Computed values

monoclinic ordered CdSiP0.5Sb1.5 (space group C2); vdW-DF-cx; calculated band gap Eg 0.3 eV
tetragonal AlRh2Ni (space group P4/mmm); hybrid DFT (HSE06); calculated band gap Eg 0.0 eV
Mg2NiCu3 (space group R-3m); LDA (VWN); calculated band gap Eg 0.0 eV
cubic Cs2NaIrF6 (space group Fm-3m); DD-r2SCANH; calculated band gap Eg 7.3 eV
orthorhombic boron nitride (space group Fmm2), +4.5% shear strain between [001] and [100]; B3LYP; calculated band gap Eg 5.1 eV [experiment: unstrained BN (hexagonal, P63/mmc): band gap = 5.95 eV (single crystal, direct, estimated from experiment)]
tetragonal LiMg2AlTe4 (space group I-42m), at 1.5 GPa; DFT (r2SCAN); calculated band gap Eg 2.9 eV
tetragonal Na2CdSiSe4 (space group I-4); DD-RSH-CAM; calculated band gap Eg 3.7 eV
trigonal Cs2AgRhCl6 (space group P-3m1), +2% biaxial strain in the (10-10) plane, other dimensions held; GLLB-SC; calculated band gap Eg 2.9 eV
monoclinic ordered K2PbSTe0.5Se0.5 (space group Pm); hybrid DFT (HSE06); calculated band gap Eg 1.7 eV
monoclinic KMgCuS2 (space group P2/c), at 3 GPa; DFT-PBEsol; calculated band gap Eg 1.9 eV
Zr3S2 (space group I4/mmm); DFT-PBEsol; calculated band gap Eg 0.0 eV
tetragonal NaIn3P2Se2 (space group P-4m2); HSEsol; calculated band gap Eg 1.5 eV